We ran RPBE//r²SCAN+rVV10 on the removal of one surface atom as H2O(g) on restructured bare (010) surface of β-Ga2O3 following adsorption of 2.9 molecules of HCl per square nanometer (1.37 nm² surface cell) (remark: not checked against measurements; an upper bound) and found that its energy required for removal at the least strongly held site found, any ligands being taken from the surface is 1.53 eV.